* dehydrated amorphous SiO2 with strained, exposed Si sites and 1.4 free OH/nm², surface O atom (bonded to Cl of the adsorbate; 1.3 Å above the adsorbate-free surface's top heavy atom) beside reacted ClF3 (split into ClFO (with O from the slab, with no bond to the surface) and 2 × F (on Si)), coverage 0.69 per nm²: r²SCAN ΔSCF on r²SCAN+rVV10 geometries (remark: its lab check passed, but had no case like this; one small patch, and a learned potential made the glass; the surface is metastable, as it has a lower form; other products may be lower) O 1s BE shift from the substrate line (initial-state part only) 1.67 eV
* hydroxylated α-Al2O3 (0001) facet with bridge-bonded OH at a surface concentration of 15.3/nm², O atom (bonded to Mo; accepting an H bond from O) of intact adsorbed MoOCl4, coverage 0.73 per nm²: r²SCAN ΔSCF on r²SCAN+rVV10 geometries (remark: its lab check passed, but had no case like this; a bond of the surface opens) O 1s BE shift from the substrate line (initial-state part only) 3.14 eV